Relaxed structures from a DFT study of P on Si's site next to Ti on Hf's site in HfSiO4 (I41/amd)

They can include metastable forms and reference structures, such as a clean host or a free molecule. Learned potentials proposed many of the starting structures, and made any amorphous part.

A periodic cell (Hf29O120PSi29Ti, charge +1), relaxed in HSE06:
180
Lattice="9.8859 3.2953 8.9375 3.2953 -9.8859 -8.9375 -3.2953 9.8859 -8.9375" pbc="T T T"
O 0.006 1.204 -15.975
O 1.208 -3.311 -14.488
O 1.213 -0.003 -13.821
Hf 3.29 -0.003 -13.407
Si 0.002 3.293 -13.406
O 3.296 -2.083 -12.992
O 3.287 2.085 -12.986
O 0.006 2.081 -12.328
O 0 4.505 -12.331
Si 3.295 -3.295 -11.915
Si 3.295 3.296 -11.908
O 2.076 0 -11.5
O 4.506 0.003 -11.505
O -2.088 6.585 -11.502
O 2.081 -3.296 -10.839
O 4.509 -3.295 -10.839
O 2.088 3.297 -10.829
O 4.523 3.297 -10.848
Si 3.3 -6.594 -10.427
Si 3.29 0.003 -10.427
Hf -0.003 3.295 -10.423
Hf 6.59 3.295 -10.387
O 6.587 -1.214 -10.023
O -0.042 1.212 -9.998
O 6.587 1.211 -10.048
O -0.002 5.377 -10.012
O 3.306 -7.806 -9.349
O 3.307 -5.383 -9.347
O 3.282 -1.207 -9.347
O 3.283 1.216 -9.349
O 3.301 5.387 -9.348
Si 6.583 0.003 -8.951
Hf 3.295 -3.295 -8.935
Hf 3.285 3.304 -8.93
Si -0.001 6.591 -8.937
Hf -3.286 9.877 -8.93
O 1.209 -3.291 -8.523
O 5.38 -3.3 -8.523
O 1.206 3.294 -8.52
O 5.382 3.296 -8.526
O 7.798 3.294 -8.526
O 5.368 0.01 -7.875
O 7.795 0 -7.872
O -1.215 6.583 -7.86
O 1.214 6.598 -7.86
O 5.443 -6.593 -7.844
O 1.147 0.003 -7.844
Hf 3.311 -6.595 -7.456
Hf 3.279 0.004 -7.456
Si 6.592 -3.303 -7.445
Si -0.007 3.29 -7.444
Si 6.59 3.295 -7.441
Hf 3.298 6.614 -7.447
O 3.3 -4.51 -7.036
O 3.289 -2.081 -7.036
O 3.288 2.091 -7.037
O 9.884 2.07 -7.035
O 3.296 4.52 -7.035
O 6.602 -4.518 -6.369
O 6.588 -2.088 -6.371
O -0.015 2.074 -6.368
O 6.589 2.081 -6.372
O -0.002 4.503 -6.368
O 6.591 4.509 -6.372
O 0.001 8.678 -6.368
Si 3.295 -3.295 -5.96
Hf 6.582 -0.002 -5.965
Si 3.294 3.305 -5.959
Si 9.887 3.286 -5.959
Hf -0.001 6.591 -5.96
Hf 6.598 6.593 -5.965
Hf 6.579 -6.591 -5.933
Hf 0.011 0 -5.933
O 4.498 0.003 -5.554
O 8.671 -0.016 -5.554
O 2.086 6.606 -5.551
O 4.509 6.606 -5.554
O 8.682 6.587 -5.554
O 4.514 -6.594 -5.547
O 2.075 0.004 -5.547
O 2.082 -3.293 -4.883
O 4.508 -3.298 -4.883
O 8.676 -3.338 -4.889
O 2.081 3.298 -4.883
O 4.506 3.299 -4.881
O 8.674 3.292 -4.881
O 2.086 9.927 -4.888
Hf 6.587 -3.293 -4.468
Si 3.293 0.003 -4.469
Si 9.882 0 -4.475
Hf 0.004 3.298 -4.469
Hf 6.59 3.295 -4.474
Si 3.298 6.591 -4.475
O 6.591 -1.212 -4.055
O 6.589 1.213 -4.061
O -0.002 5.378 -4.055
O 6.591 5.378 -4.061
O 6.589 7.802 -4.055
O 6.583 -5.38 -4.05
O 0.007 1.211 -4.049
O 9.886 -5.423 -3.468
O 3.294 -1.21 -3.393
O 9.881 -1.216 -3.399
O 3.288 1.214 -3.39
O 9.886 1.209 -3.393
O 3.294 5.382 -3.393
O 3.299 7.806 -3.399
Hf 3.295 -3.295 -2.978
Hf 9.887 -3.26 -2.999
Si 6.591 0.004 -2.982
Hf 3.296 3.295 -2.976
Hf 9.884 3.296 -2.976
Si 6.589 6.587 -2.982
Hf 3.293 9.851 -2.999
O 5.382 -3.29 -2.564
O 7.81 -3.293 -2.57
O 11.969 -3.298 -2.567
O 1.219 3.295 -2.562
O 5.38 3.295 -2.564
O 7.8 3.295 -2.564
O 5.37 9.883 -2.569
O 1.207 -0.002 -1.891
O 5.382 0.014 -1.899
O 7.801 0.013 -1.901
O 5.379 6.577 -1.901
O 7.798 6.576 -1.899
Si 6.596 -3.288 -1.489
Hf 3.297 0.001 -1.486
Hf 9.885 0.009 -1.482
Si 6.59 3.295 -1.495
Hf 3.295 6.581 -1.482
Si 6.584 9.879 -1.489
O 9.888 -4.506 -1.11
O 3.296 -2.082 -1.075
O 9.888 -2.081 -1.086
O 3.336 2.083 -1.061
O 9.846 2.087 -1.061
O 3.335 4.504 -1.061
O 6.597 -2.073 -0.411
O 6.591 2.114 -0.379
O 6.589 4.476 -0.379
O 6.583 8.664 -0.411
O 6.584 11.09 -0.411
Si 9.892 -3.298 -0.013
Hf 6.591 0.01 -0.002
Si 3.365 3.292 0.019
Si 9.815 3.298 0.019
Hf 6.589 6.58 -0.002
O 2.088 0.001 0.418
O 4.514 0.01 0.418
O 8.67 0.011 0.417
O 4.51 6.579 0.417
O 8.666 6.581 0.419
O 8.68 -3.296 1.066
O 11.107 -3.306 1.063
O 4.608 3.295 1.097
O 8.573 3.296 1.097
Ti 6.59 3.295 1.358
Si 3.301 0.005 1.494
Si 9.883 0.007 1.493
Hf 6.587 9.862 1.491
O 6.592 -1.134 1.892
O 6.59 1.339 1.906
O 6.59 5.252 1.906
O 6.588 7.725 1.892
O 9.887 -1.207 2.566
O 3.309 1.221 2.57
O 9.873 1.222 2.569
Si 6.591 0.089 2.963
Si 6.59 6.502 2.963
O 5.409 3.295 3.497
O 7.771 3.295 3.496
O 7.799 0.043 4.048
O 7.798 6.55 4.049
Hf 9.889 -0.002 4.469
P 6.59 3.295 4.461
O 9.892 2.084 4.888
O 6.59 2.127 5.47
Si 9.885 3.295 5.967
O 8.657 3.294 7.027

A periodic cell (Hf29O120PSi29Ti, net moment 1 μB), relaxed in HSE06:
180
Lattice="9.8859 3.2953 8.9375 3.2953 -9.8859 -8.9375 -3.2953 9.8859 -8.9375" pbc="T T T"
O 0.004 1.204 -15.975
Si 0.004 -0.01 -14.898
O 1.211 -3.3 -14.484
O 1.213 -0.008 -13.818
Hf 3.293 0.002 -13.405
Si 0.007 3.293 -13.406
O 3.299 -2.083 -12.991
O 3.27 2.079 -12.977
O 0.008 2.081 -12.328
O 0.007 4.506 -12.331
Si 3.295 -3.295 -11.915
Hf -0.001 0.001 -11.911
Si 3.29 3.296 -11.909
O 2.081 -0.005 -11.496
O 4.511 0.003 -11.506
O -2.086 6.578 -11.5
O 2.081 -3.293 -10.84
O 4.509 -3.298 -10.84
O 2.085 3.296 -10.824
O 4.517 3.299 -10.844
Si 3.293 -6.592 -10.426
Si 3.297 0.002 -10.426
Hf -0.005 3.292 -10.422
Hf 6.59 3.295 -10.387
O 6.586 -1.216 -10.022
O -0.026 1.21 -10
O 6.589 1.209 -10.035
O 0.003 5.377 -10.012
O 3.291 -7.807 -9.353
O 3.29 -5.379 -9.351
O 3.3 -1.211 -9.351
O 3.299 1.217 -9.353
O 3.299 5.387 -9.352
Hf 3.295 -3.295 -8.935
Si 6.587 -0.001 -8.947
Hf 3.285 3.303 -8.933
Si 0 6.591 -8.937
Hf -3.286 9.878 -8.933
O 1.213 -3.289 -8.521
O 5.377 -3.302 -8.521
O 1.209 3.294 -8.517
O 5.381 3.297 -8.523
O 7.799 3.293 -8.523
O 5.382 -6.593 -7.86
O 1.208 0.002 -7.86
O 5.376 0.006 -7.869
O 7.799 -0.001 -7.87
O -1.214 6.585 -7.861
O 1.213 6.596 -7.861
Hf 3.304 -6.594 -7.45
Hf 3.286 0.004 -7.45
Si 6.59 -3.301 -7.445
Si -0.005 3.293 -7.443
Si 6.59 3.295 -7.441
Hf 3.297 6.614 -7.449
O 3.295 -4.509 -7.033
O 3.294 -2.082 -7.034
O 3.29 2.091 -7.037
O 9.889 2.072 -7.037
O 3.292 4.519 -7.037
O 6.587 -4.508 -6.361
O 6.591 -2.085 -6.374
O 0 2.084 -6.36
O 6.589 2.08 -6.374
O -0.005 4.508 -6.369
O 6.591 4.51 -6.374
O 0.004 8.674 -6.369
Si 3.295 -3.295 -5.958
Hf 6.585 -0.004 -5.961
Si 3.291 3.305 -5.961
Hf 0 6.591 -5.958
Hf 6.595 6.594 -5.961
Hf 6.597 -6.591 -5.946
O 4.514 -6.595 -5.549
O 2.076 0.004 -5.549
O 4.501 0.003 -5.546
O 8.672 -0.007 -5.55
O 2.083 6.596 -5.547
O 4.508 6.597 -5.55
O 8.68 6.588 -5.546
O 2.083 -3.298 -4.88
O 4.507 -3.292 -4.88
O 8.678 -3.333 -4.887
O 2.081 3.303 -4.881
O 4.505 3.3 -4.89
O 8.675 3.291 -4.89
O 2.089 9.923 -4.887
Hf 6.588 -3.297 -4.468
Si 3.287 0.002 -4.469
Si 9.884 0.002 -4.473
Hf 0.001 3.293 -4.468
Hf 6.59 3.295 -4.478
Si 3.297 6.589 -4.473
O 6.593 -1.215 -4.06
O 6.59 1.208 -4.061
O -0.005 5.378 -4.053
O 6.591 5.382 -4.061
O 6.587 7.805 -4.06
O 6.565 -5.373 -4.04
O 0.024 1.217 -4.04
O 9.886 -5.42 -3.419
O 3.287 -1.211 -3.393
O 9.886 -1.215 -3.4
O 3.287 1.214 -3.39
O 9.886 1.21 -3.391
O 3.294 5.381 -3.391
O 3.294 7.806 -3.4
Hf 3.295 -3.295 -2.977
Hf 9.886 -3.265 -2.998
Si 0.004 -0.001 -2.971
Si 6.591 -0.002 -2.981
Hf 3.296 3.295 -2.974
Si 6.589 6.593 -2.981
Hf 3.295 9.856 -2.998
O 5.38 -3.283 -2.562
O 7.808 -3.291 -2.567
O 11.965 -3.298 -2.568
O 1.214 3.3 -2.559
O 5.377 3.295 -2.595
O 7.804 3.296 -2.595
O 5.372 9.881 -2.567
O 1.21 0 -1.887
O 5.376 -0.005 -1.909
O 7.807 -0.006 -1.91
O 5.373 6.596 -1.91
O 7.804 6.596 -1.909
Si 6.594 -3.284 -1.487
Hf 3.3 0.004 -1.485
Hf 9.882 0.012 -1.482
Si 6.59 3.295 -1.524
Hf 3.298 6.579 -1.482
Si 6.586 9.874 -1.487
O 9.887 -4.505 -1.098
O 3.291 -2.082 -1.075
O 9.89 -2.08 -1.084
O 3.321 2.085 -1.062
O 9.86 2.089 -1.062
O 3.321 4.501 -1.062
O 6.591 2.078 -0.467
O 6.589 4.513 -0.468
O 6.596 -2.073 -0.408
O 6.585 8.663 -0.408
O 6.586 11.09 -0.414
Si 9.889 -3.294 -0.009
Hf 6.591 0.027 0.004
Si 3.329 3.292 0.029
Si 9.852 3.298 0.029
Hf 6.589 6.564 0.004
O 2.085 0.001 0.421
O 4.508 0.002 0.415
O 8.677 0.004 0.413
O 4.504 6.586 0.413
O 8.673 6.589 0.415
O 8.676 -3.295 1.068
O 11.1 -3.301 1.069
O 4.51 3.294 1.144
O 8.671 3.297 1.144
Ti 6.591 3.295 1.283
Si 3.3 0.003 1.495
Si 9.886 0.006 1.493
Hf 6.588 9.862 1.488
O 6.592 -1.172 1.905
O 6.591 1.279 1.877
O 6.589 5.311 1.877
O 6.588 7.763 1.905
O 9.885 -1.211 2.564
O 3.295 1.211 2.577
O 9.889 1.213 2.576
Si 6.591 0.069 2.956
Hf 9.879 3.296 2.992
Si 6.589 6.521 2.956
O 5.376 3.296 3.6
O 7.804 3.295 3.599
O 7.798 0.038 4.051
O 7.796 6.554 4.051
Hf 9.888 0.002 4.469
P 6.59 3.295 4.499
O 9.911 2.078 4.897
O 6.59 2.125 5.518
O 8.664 3.292 7.031

A periodic cell (Hf29O120PSi29Ti, charge -1, net moment 2 μB), relaxed in HSE06:
180
Lattice="9.8859 3.2953 8.9375 3.2953 -9.8859 -8.9375 -3.2953 9.8859 -8.9375" pbc="T T T"
O -0.005 1.21 -15.972
Si 0.003 -0.002 -14.896
O 1.216 -3.275 -14.476
O 1.213 -0.004 -13.817
Hf 3.296 0.001 -13.404
Si 0.01 3.294 -13.406
O 3.302 -2.082 -12.988
O 3.298 2.08 -12.984
O 0.007 2.082 -12.329
O 0.016 4.509 -12.333
Si 3.294 -3.295 -11.913
Si 3.299 3.297 -11.914
O 2.084 -0.001 -11.497
O 4.513 0.001 -11.505
O -2.083 6.568 -11.497
O 2.08 -3.287 -10.839
O 4.508 -3.301 -10.839
O 2.087 3.292 -10.835
O 4.515 3.299 -10.837
Si 3.282 -6.592 -10.427
Si 3.3 0.001 -10.426
Hf -0.008 3.29 -10.423
Hf 6.588 3.295 -10.392
O 6.584 -1.213 -10.022
O -0.015 1.21 -10.001
O 6.591 1.211 -10.034
O 0.011 5.378 -10.014
O 3.269 -7.809 -9.358
O 3.265 -5.376 -9.356
O 3.312 -1.215 -9.355
O 3.313 1.218 -9.357
O 3.295 5.38 -9.361
Hf 3.294 -3.296 -8.937
Si 6.591 0.001 -8.947
Hf 3.287 3.298 -8.937
Si -0.001 6.59 -8.938
O 1.217 -3.287 -8.518
O 5.373 -3.303 -8.518
O 1.217 3.292 -8.517
O 5.383 3.297 -8.521
O 7.799 3.293 -8.525
O 5.307 -6.593 -7.882
O 1.256 0.002 -7.881
O 5.383 0.006 -7.868
O 7.802 0.01 -7.87
O -1.212 6.593 -7.862
O 1.21 6.588 -7.861
Hf 3.292 6.599 -7.455
Hf 3.279 -6.593 -7.446
Si 6.59 -3.298 -7.446
Hf 3.297 0.001 -7.449
Si 0 3.295 -7.443
Si 6.592 3.296 -7.44
O 3.289 -4.509 -7.032
O 3.301 -2.085 -7.033
O 3.296 2.085 -7.037
O 9.889 2.084 -7.039
O 3.292 4.507 -7.041
O 6.579 -4.499 -6.357
O 6.594 -2.079 -6.377
O 0.015 2.095 -6.354
O 6.591 2.081 -6.373
O -0.005 4.512 -6.371
O 6.594 4.51 -6.373
O 0.007 8.671 -6.369
Hf 6.601 -6.591 -5.969
Si 3.297 -3.297 -5.957
Hf 6.591 -0.001 -5.957
Si 3.293 3.298 -5.961
Hf -0.001 6.59 -5.956
Hf 6.587 6.592 -5.954
O 2.085 0 -5.557
O 4.516 -6.594 -5.546
O 4.508 -0.002 -5.542
O 8.671 0.017 -5.541
O 2.078 6.573 -5.54
O 4.509 6.575 -5.542
O 8.676 6.59 -5.54
O 2.087 -3.306 -4.879
O 4.509 -3.291 -4.882
O 8.68 -3.292 -4.876
O 2.085 3.305 -4.88
O 4.508 3.296 -4.895
O 8.674 3.294 -4.89
O 2.09 9.885 -4.876
Hf 6.592 -3.294 -4.468
Si 3.288 -0.002 -4.471
Si 9.886 0.015 -4.47
Hf 0.002 3.29 -4.465
Hf 6.59 3.295 -4.466
Si 3.294 6.578 -4.472
O 6.594 -1.214 -4.064
O 6.588 1.206 -4.057
O -0.009 5.378 -4.051
O 6.592 5.384 -4.057
O 6.586 7.804 -4.063
O 6.592 -5.373 -4.046
O 0.056 1.224 -4.032
O 9.854 -5.417 -3.418
O 3.281 -1.216 -3.397
O 9.893 -1.204 -3.399
O 3.286 1.21 -3.395
O 9.886 1.219 -3.385
O 3.295 5.374 -3.388
O 3.287 7.796 -3.399
Hf 3.295 -3.297 -2.977
Hf 9.883 -3.259 -2.999
Si 0.011 -0.002 -2.977
Si 6.59 -0.006 -2.976
Hf 3.296 3.291 -2.974
Hf 9.876 3.299 -2.965
Si 6.591 6.597 -2.976
Hf 3.295 9.851 -2.998
O 5.38 -3.284 -2.566
O 7.806 -3.288 -2.564
O 11.958 -3.304 -2.57
O 1.205 3.307 -2.558
O 5.37 3.294 -2.602
O 7.799 3.297 -2.602
O 5.373 9.885 -2.563
O 1.208 0 -1.88
O 5.366 -0.026 -1.92
O 7.814 -0.026 -1.919
O 5.366 6.616 -1.919
O 7.815 6.618 -1.919
Si 6.591 -3.28 -1.486
Hf 3.302 0.002 -1.486
Hf 9.877 0.016 -1.48
Si 6.584 3.295 -1.515
Hf 3.303 6.576 -1.483
Si 6.588 9.87 -1.485
O 9.883 -4.507 -1.097
O 3.287 -2.084 -1.077
O 9.891 -2.082 -1.085
O 3.282 2.084 -1.075
O 9.869 2.092 -1.062
O 3.286 4.5 -1.072
O 6.59 2.031 -0.533
O 6.589 4.56 -0.534
O 6.59 -2.076 -0.406
O 6.585 8.666 -0.404
O 6.588 11.097 -0.421
Si 9.879 -3.296 -0.01
Hf 0.008 -0.004 0
Hf 6.593 0.049 0.023
Si 3.261 3.291 0.019
Si 9.871 3.3 0.038
Hf 6.594 6.543 0.023
O 2.079 0.003 0.426
O 4.498 -0.008 0.409
O 8.687 -0.013 0.408
O 4.497 6.596 0.408
O 8.686 6.607 0.408
O 8.669 -3.305 1.066
O 11.086 -3.302 1.071
O 4.397 3.292 1.146
O 8.734 3.298 1.172
Ti 6.515 3.296 1.339
Si 3.298 0.001 1.495
Si 9.888 0.001 1.494
Hf 6.59 9.879 1.483
O 6.592 -1.25 1.933
O 6.607 1.172 1.876
O 6.605 5.419 1.875
O 6.591 7.841 1.933
O 9.884 -1.219 2.561
O 3.285 1.204 2.583
O 9.901 1.2 2.584
Si 6.595 0.004 2.965
Hf 9.88 3.295 2.971
Si 6.594 6.588 2.964
O 5.435 3.296 3.54
O 7.881 3.294 3.704
O 7.798 0.003 4.068
O 7.797 6.587 4.066
Hf 9.889 0.002 4.472
P 6.608 3.295 4.499
O 9.943 2.067 4.907
O 6.558 2.122 5.52
O 8.66 3.291 7.017

A periodic cell (Hf29O120PSi29Ti, charge +1), relaxed in DD-r2SCAN (26.9% exact exchange):
180
Lattice="9.8282 3.2761 8.9057 3.2761 -9.8282 -8.9057 -3.2761 9.8282 -8.9057" pbc="T T T"
O 0.006 1.198 -15.912
O 1.202 -3.292 -14.431
O 1.208 -0.003 -13.774
Hf 3.271 -0.003 -13.357
Si 0.002 3.273 -13.357
O 3.276 -2.069 -12.94
O 3.269 2.071 -12.934
O 0.006 2.067 -12.286
O 0 4.48 -12.289
Si 3.275 -3.276 -11.871
Si 3.276 3.277 -11.864
O 2.062 0 -11.453
O 4.481 0.003 -11.458
O -2.074 6.546 -11.455
O 2.067 -3.277 -10.803
O 4.484 -3.275 -10.803
O 2.074 3.278 -10.792
O 4.499 3.278 -10.812
Si 3.281 -6.556 -10.388
Si 3.27 0.003 -10.388
Hf -0.003 3.275 -10.385
Hf 6.552 3.276 -10.348
O 6.548 -1.209 -9.982
O -0.042 1.207 -9.957
O 6.549 1.205 -10.006
O -0.002 5.344 -9.971
O 3.287 -7.763 -9.318
O 3.289 -5.35 -9.316
O 3.262 -1.202 -9.316
O 3.264 1.211 -9.318
O 3.282 5.354 -9.317
Hf 3.275 -3.276 -8.902
Si 6.544 0.002 -8.917
Hf 3.266 3.286 -8.897
Si -0.001 6.552 -8.903
Hf -3.267 9.818 -8.897
O 1.204 -3.272 -8.487
O 5.347 -3.28 -8.487
O 1.2 3.275 -8.483
O 5.349 3.277 -8.49
O 7.754 3.275 -8.49
O 5.409 -6.555 -7.818
O 1.142 0.002 -7.818
O 5.334 0.01 -7.849
O 7.751 0 -7.846
O -1.21 6.544 -7.835
O 1.208 6.56 -7.835
Hf 3.293 -6.556 -7.428
Si 6.554 -3.283 -7.417
Hf 3.258 0.004 -7.428
Si -0.007 3.271 -7.416
Si 6.552 3.276 -7.413
Hf 3.279 6.578 -7.418
O 3.281 -4.486 -7.005
O 3.27 -2.067 -7.005
O 3.269 2.078 -7.006
O 9.826 2.055 -7.004
O 3.277 4.497 -7.004
O 6.55 -2.074 -6.351
O 6.551 2.067 -6.352
O 6.552 4.484 -6.352
O 6.564 -4.493 -6.349
O -0.016 2.06 -6.347
O -0.003 4.478 -6.348
O 0.001 8.626 -6.347
Hf 6.542 -6.553 -5.911
Si 3.275 -3.276 -5.937
Hf 0.009 0 -5.911
Hf 6.544 -0.003 -5.942
Si 3.274 3.286 -5.936
Si 9.829 3.266 -5.936
Hf -0.001 6.552 -5.937
Hf 6.56 6.554 -5.942
O 4.49 -6.556 -5.522
O 2.061 0.004 -5.522
O 4.473 0.003 -5.528
O 8.619 -0.017 -5.528
O 8.63 6.549 -5.528
O 2.073 6.568 -5.525
O 4.484 6.569 -5.528
O 2.068 -3.273 -4.868
O 4.483 -3.279 -4.868
O 8.624 -3.321 -4.874
O 2.067 3.279 -4.868
O 4.481 3.28 -4.866
O 8.622 3.272 -4.866
O 2.072 9.871 -4.873
Hf 6.548 -3.274 -4.451
Si 3.273 0.003 -4.451
Si 9.824 -0.001 -4.457
Hf 0.004 3.278 -4.451
Hf 6.552 3.276 -4.456
Si 3.279 6.553 -4.457
O 6.546 -5.347 -4.03
O 6.553 -1.207 -4.035
O 0.006 1.205 -4.029
O 6.551 1.207 -4.041
O -0.002 5.345 -4.035
O 6.552 5.345 -4.041
O 6.55 7.759 -4.035
O 9.828 -5.389 -3.457
O 3.274 -1.205 -3.383
O 9.823 -1.211 -3.389
O 3.269 1.209 -3.38
O 9.828 1.203 -3.383
O 3.275 5.349 -3.383
O 3.28 7.763 -3.389
Hf 3.275 -3.276 -2.965
Hf 9.83 -3.244 -2.987
Si 6.552 0.003 -2.97
Hf 3.277 3.276 -2.964
Hf 9.826 3.276 -2.964
Si 6.551 6.548 -2.97
Hf 3.273 9.796 -2.987
O 7.766 -3.274 -2.555
O 11.898 -3.28 -2.552
O 5.337 9.826 -2.555
O 5.349 -3.271 -2.549
O 1.213 3.276 -2.547
O 5.347 3.276 -2.549
O 7.756 3.276 -2.549
O 1.201 -0.002 -1.887
O 5.349 0.014 -1.895
O 7.757 0.013 -1.897
O 5.346 6.539 -1.897
O 7.754 6.538 -1.895
Si 6.557 -3.269 -1.482
Hf 3.278 0.001 -1.479
Hf 9.828 0.009 -1.475
Si 6.552 3.276 -1.488
Hf 3.275 6.543 -1.475
Si 6.546 9.821 -1.482
O 9.831 -4.481 -1.1
O 3.276 -2.068 -1.065
O 9.831 -2.067 -1.076
O 3.317 2.069 -1.051
O 9.787 2.073 -1.051
O 3.316 4.479 -1.051
O 6.558 -2.059 -0.412
O 6.553 2.1 -0.381
O 6.55 4.452 -0.381
O 6.545 8.611 -0.412
O 6.545 11.026 -0.412
Si 9.835 -3.279 -0.011
Hf 6.552 0.011 -0.002
Si 3.345 3.273 0.021
Si 9.758 3.279 0.021
Hf 6.551 6.541 -0.002
O 2.075 0.001 0.422
O 4.49 0.01 0.423
O 8.617 0.012 0.421
O 4.486 6.54 0.421
O 8.613 6.542 0.423
O 8.628 -3.276 1.06
O 11.045 -3.286 1.057
O 4.582 3.275 1.092
O 8.521 3.276 1.092
Ti 6.552 3.276 1.356
Si 3.282 0.005 1.49
Si 9.825 0.007 1.489
Hf 6.548 9.803 1.488
O 6.554 -1.128 1.891
O 6.551 1.336 1.906
O 6.552 5.216 1.906
O 6.549 7.68 1.891
O 9.829 -1.202 2.555
O 3.29 1.215 2.558
O 9.815 1.217 2.557
Si 6.552 0.089 2.955
Si 6.551 6.462 2.955
O 5.375 3.276 3.491
O 7.728 3.276 3.49
O 7.755 0.044 4.031
O 7.755 6.509 4.032
P 6.552 3.276 4.448
Hf 9.831 -0.002 4.455
O 9.833 2.07 4.876
O 6.551 2.113 5.449
Si 9.827 3.275 5.948
O 8.604 3.274 6.999

A periodic cell (Hf29O120PSi29Ti, net moment 1 μB), relaxed in DD-r2SCAN (26.9% exact exchange):
180
Lattice="9.8282 3.2761 8.9057 3.2761 -9.8282 -8.9057 -3.2761 9.8282 -8.9057" pbc="T T T"
O 0.004 1.198 -15.913
Si 0.003 -0.01 -14.844
O 1.206 -3.282 -14.427
O 1.208 -0.009 -13.772
Hf 3.274 0.002 -13.356
Si 0.007 3.274 -13.358
O 3.28 -2.069 -12.939
O 3.252 2.065 -12.926
O 0.008 2.067 -12.287
O 0.008 4.481 -12.29
Si 3.276 -3.276 -11.871
Si 3.271 3.277 -11.865
O 2.067 -0.005 -11.45
O 4.486 0.003 -11.46
O -2.072 6.539 -11.453
O 2.067 -3.274 -10.804
O 4.484 -3.279 -10.804
O 2.072 3.276 -10.788
O 4.493 3.279 -10.81
Si 3.273 -6.554 -10.387
Si 3.278 0.002 -10.387
Hf -0.005 3.272 -10.384
Hf 6.552 3.276 -10.348
O 6.547 -1.21 -9.981
O -0.026 1.205 -9.959
O 6.551 1.204 -9.995
O 0.003 5.344 -9.971
O 3.27 -7.764 -9.322
O 3.27 -5.347 -9.32
O 3.281 -1.206 -9.32
O 3.281 1.212 -9.322
O 3.28 5.353 -9.321
Hf 3.276 -3.276 -8.902
Si 6.549 -0.001 -8.914
Hf 3.266 3.284 -8.9
Si -0.001 6.552 -8.904
Hf -3.267 9.82 -8.9
O 1.207 -3.27 -8.486
O 5.344 -3.282 -8.486
O 1.204 3.275 -8.481
O 5.348 3.278 -8.488
O 7.755 3.274 -8.488
O 5.347 -6.555 -7.836
O 1.204 0.002 -7.836
O 5.343 0.006 -7.844
O 7.756 0 -7.845
O -1.208 6.547 -7.836
O 1.207 6.557 -7.836
Hf 3.284 -6.556 -7.422
Si 6.552 -3.282 -7.417
Hf 3.267 0.004 -7.422
Si -0.005 3.273 -7.415
Si 6.552 3.276 -7.414
Hf 3.277 6.576 -7.421
O 3.276 -4.484 -7.003
O 3.275 -2.068 -7.003
O 3.271 2.078 -7.007
O 9.83 2.057 -7.007
O 3.273 4.495 -7.007
O 6.552 -2.071 -6.354
O 6.551 2.066 -6.354
O 6.553 4.485 -6.354
O 6.548 -4.484 -6.341
O 0 2.07 -6.34
O -0.005 4.483 -6.349
O 0.004 8.621 -6.349
Hf 6.559 -6.553 -5.924
Si 3.276 -3.276 -5.935
Hf 6.547 -0.004 -5.938
Si 3.271 3.286 -5.938
Hf -0.001 6.552 -5.936
Hf 6.557 6.555 -5.938
O 4.489 -6.557 -5.524
O 2.062 0.004 -5.524
O 4.476 0.003 -5.521
O 8.62 -0.007 -5.525
O 8.627 6.549 -5.521
O 2.069 6.557 -5.521
O 4.484 6.559 -5.525
O 2.069 -3.279 -4.866
O 4.482 -3.273 -4.866
O 8.625 -3.315 -4.872
O 2.067 3.284 -4.866
O 4.481 3.28 -4.876
O 8.623 3.271 -4.876
O 2.075 9.865 -4.872
Hf 6.549 -3.278 -4.451
Si 3.268 0.002 -4.452
Si 9.826 0.001 -4.456
Hf 0.001 3.274 -4.451
Hf 6.552 3.276 -4.46
Si 3.277 6.55 -4.456
O 6.527 -5.341 -4.021
O 6.555 -1.209 -4.04
O 0.023 1.211 -4.021
O 6.551 1.203 -4.041
O -0.005 5.345 -4.034
O 6.552 5.349 -4.041
O 6.549 7.761 -4.04
O 9.829 -5.387 -3.412
O 3.267 -1.206 -3.384
O 9.828 -1.21 -3.391
O 3.267 1.209 -3.381
O 9.828 1.204 -3.382
O 3.275 5.348 -3.382
O 3.275 7.762 -3.391
Hf 3.276 -3.276 -2.965
Hf 9.828 -3.248 -2.986
Si 0.004 -0.001 -2.96
Si 6.552 -0.003 -2.97
Hf 3.277 3.275 -2.962
Hf 9.827 3.276 -2.962
Si 6.551 6.554 -2.97
Hf 3.275 9.8 -2.986
O 7.764 -3.272 -2.553
O 11.893 -3.28 -2.554
O 5.344 3.275 -2.58
O 7.759 3.276 -2.58
O 5.339 9.824 -2.553
O 5.347 -3.264 -2.548
O 1.208 3.281 -2.544
O 1.203 -0.001 -1.883
O 5.343 -0.006 -1.905
O 7.763 -0.006 -1.906
O 5.34 6.558 -1.906
O 7.76 6.558 -1.905
Si 6.556 -3.265 -1.481
Hf 3.28 0.003 -1.478
Hf 9.825 0.011 -1.476
Si 6.552 3.276 -1.516
Hf 3.279 6.54 -1.476
Si 6.548 9.816 -1.481
O 9.829 -4.48 -1.089
O 3.272 -2.068 -1.066
O 9.832 -2.067 -1.075
O 3.301 2.071 -1.053
O 9.802 2.075 -1.053
O 3.301 4.477 -1.053
O 6.553 2.063 -0.468
O 6.551 4.489 -0.468
O 6.557 -2.059 -0.41
O 6.546 8.61 -0.41
O 6.547 11.027 -0.416
Si 9.831 -3.275 -0.008
Hf 6.552 0.027 0.005
Si 3.308 3.273 0.03
Si 9.795 3.279 0.03
Hf 6.551 6.525 0.005
O 2.071 0.001 0.425
O 4.483 0.001 0.419
O 8.624 0.004 0.417
O 4.479 6.548 0.417
O 8.62 6.55 0.419
O 8.624 -3.276 1.061
O 11.036 -3.282 1.062
O 4.483 3.275 1.139
O 8.621 3.277 1.139
Ti 6.552 3.276 1.288
Si 3.28 0.002 1.491
Si 9.828 0.006 1.488
Hf 6.55 9.804 1.485
O 6.553 -1.167 1.904
O 6.552 1.275 1.878
O 6.551 5.277 1.878
O 6.55 7.719 1.904
O 9.827 -1.206 2.552
O 3.275 1.205 2.566
O 9.832 1.207 2.564
Si 6.552 0.069 2.948
Si 6.551 6.482 2.948
Hf 9.821 3.277 2.981
O 5.344 3.276 3.588
O 7.759 3.275 3.587
O 7.754 0.038 4.034
O 7.753 6.515 4.034
Hf 9.83 0.002 4.455
P 6.552 3.276 4.483
O 9.852 2.064 4.884
O 6.551 2.11 5.493
O 8.61 3.272 7.002
